Calculated properties

According to HSE, an Au_i center in monoclinic hafnium oxide (P21/c, no. 14) (charge +2, spin 1/2, about Ci symmetry, nucleus: O with 1 Au at 2.10 Å and 3 Hf at 2.18 to 2.21 Å, 2.1 Å from the atom with the most spin, mean of 2 alike) (remark: this charge is never the stable one) has an isotropic ¹⁷O hyperfine constant A_iso of -50.5 MHz, a ¹⁷O dipolar hyperfine coupling T (A∥ = a_iso + 2T) of -24.3 MHz, an e²qQ/h for ¹⁷O of -5.17 MHz, an EFG asymmetry parameter η of 0.56, a N↑ − N↓ in the atom's Voronoi cell of 0.139 electrons and a spin-up minus spin-down s occupation in the atom's PAW sphere of 0.007 electrons.